DFT results

Task: estimate the PBE+U result for Gd3TiSb5 in P63/mcm, hexagonal.
Answer: lattice constant a 9.296 Å and lattice constant c 6.245 Å

Q: What does GFN1-xTB (tight binding) give for Ti5CN4 in R-3m, rhombohedral?
A: The volume is 9.3 Å³/atom.